Simulation summary

Task: estimate the DFT (r2SCAN) result for V_O + Cl near the interface of a-HfO2 on a-In2O3 (2.0 Å into the amorphous HfO2 from interface 1) (remark: one site in one model; shallow levels aren't counted; includes a wider rearrangement of the stack).
Answer: stable charge with the Fermi level at the VBM of amorphous In2O3 3 e and stable charge with the Fermi level at the CBM of amorphous In2O3 1 e